First-principles data

* SnO2 (P-3m1, #164): r²SCAN+rVV10 sliding energy barrier 8.66 meV Å⁻², interlayer slip barrier (harder-to-shear interface if there are two) 8.66 meV Å⁻²